Compound & Case & Functional & Remark & Result \\
\hline
amorphous 2:2:1 indium-gallium-zinc oxide & Zn atom (neighbours O at 2.02, 2.15, 2.18, 2.19 and 2.29 Å; H at 1.76 Å; nearest metal Ga at 3.05 Å; 1.76 Å from the defect) at interstitial H (charge -1; as H on metal; nearest metals Zn at 1.8 Å, In at 1.8 Å, Ga at 2.5 Å, Ga at 3.1 Å and In at 3.2 Å) & LAK on r2SCAN geometries & such values missed their lab check; a learned potential made the glass; usually not the lowest form at this charge & quadrupole coupling C_Q of ⁶⁷Zn -12.1 MHz; field-gradient asymmetry η 0.55 \\
monoclinic ZrO2 & O_i center, charge -1, spin 1/2, about C1 symmetry, nucleus: Zr with 8 O at 2.06 to 2.37 Å, 2.36 Å from the atom with the most spin & HSE06 hybrid DFT & this charge is never the stable one; the isotropic part is numerically unsure by about 3 MHz; the isotropic part lacks core polarization & isotropic ⁹¹Zr hyperfine coupling a 4.26 MHz \\